DFT results

Formula & System & Method & Remark & Result \\
\hline
bare (0001) surface of α-Al2O3 & Cl atom (bonded to B, and to Al of the surface; one of 2 alike) of intact adsorbed BCl3, coverage 0.73 per nm² & r2SCAN+rVV10 & at best metastable, as a reacted form is lower; a bond of the surface opens & bond length Cl-B 1.92 Å; bond length Cl-Al (to the surface) 2.43 Å; height above the adsorbate-free surface's top heavy atom 2.4 Å \\
β-Si3N4(0001) with 6.0 NH2 and 6.0 NH per nm² & Cl atom (in BCl2H5HfN3; bonded to B; one of 2 alike) of the adsorbed product of the step Hf-N-H* + BCl3 → Hf-N-BCl2* + HCl (earlier: HfCl4 binds at N-H and loses Cl as HCl, then NH3 replaces the grafted group's Cl with NH2, releasing HCl (three times)), coverage 0.67 per nm² & r2SCAN+rVV10 & the product may have lower forms & bond length Cl-B 1.87 Å; height above the adsorbate-free surface's top heavy atom 4.0 Å \\